First-principles data

Within r2SCAN, indium(III) nitride (InN) in Pbam (temperature: 300) is found to have a proportion of the scattering of heat-conducting phonons due to four-phonon processes at 300 K with the r²SCAN meta-GGA of 7 % and a MFP below which phonons contribute 50% of κ_lat at 300 K (r²SCAN, BTE) of 240.8 nm.
Ag₅Mn₄Ga₅CrTe₁₅ in Cm (temperature: 300) was studied in r2SCAN, where its proportion of the scattering of heat-conducting phonons due to four-phonon processes at 300 K with the r²SCAN meta-GGA equals 19 % and its MFP below which phonons contribute 50% of κ_lat at 300 K (r²SCAN, BTE) equals 64.4 nm.